Calculated properties

HfNbB3 [Cmcm] | r²SCAN+rVV10 | spectral bandwidth of optical hyperbolicity: 0.00 eV | chroma √(a*² + b*²): 3 | L* value: 77 | colour coordinate a*: -1 | CIE 1976 colour parameter b*: 3 | minimum plasma energy over polarizations: 3.90 eV
BaSn4P5 [R-3m] | r2SCAN | spectral bandwidth of optical hyperbolicity: 0.15 eV | chroma √(a*² + b*²): 4 | L* value: 76 | colour coordinate a*: -4 | CIE 1976 colour parameter b*: -3 | minimum plasma energy over polarizations: 1.87 eV
Ba2Zn3I [R-3m] | r²SCAN+rVV10 | spectral bandwidth of optical hyperbolicity: 0.46 eV | chroma √(a*² + b*²): 13 | L* value: 72 | colour coordinate a*: 6 | CIE 1976 colour parameter b*: 12 | minimum plasma energy over polarizations: 1.55 eV